Computed values

* aminated (001) surface of monoclinic HfO2 with bridging NH2 and OH densities of 3.8 and 3.8 nm⁻², respectively, HfCl4 adsorbed on a full inhibitor layer of aniline (bound by aniline + NH2* → C6H6N* + NH3; 3.8 per nm²), in-plane cell area 1.06 nm²: ωB97M-V//r2SCAN+rVV10 (remark: not checked against measurements; the slab has a lower form) energy of molecular adsorption, with negative values meaning bound -1.24 eV